Computed values

Crystal, Symmetry, Theory, Result
BaMn2Sn2, I4/mmm, r²SCAN, interband ε2 at 0.5 eV 16; interband ε2 at 0.75 eV 12; interband ε2 at 1 eV 12; interband ε2 at 1.25 eV 13; interband ε2 at 1.5 eV 18; interband ε2 at 2 eV 19
GaZn3Y, I4mm, r²SCAN, interband ε2 at 0.5 eV 22; interband ε2 at 0.75 eV 29; interband ε2 at 1 eV 29; interband ε2 at 1.25 eV 21; interband ε2 at 1.5 eV 15; interband ε2 at 2 eV 15
AlHfSc2N, P4/mmm, r²SCAN, interband ε2 at 0.5 eV 2.5; interband ε2 at 0.75 eV 2.0; interband ε2 at 1 eV 6.2; interband ε2 at 1.25 eV 9.8; interband ε2 at 1.5 eV 10; interband ε2 at 2 eV 22
Pd12ZrHf3, P4/mmm, r²SCAN, interband ε2 at 3 eV 25; interband ε2 at 5 eV 8.5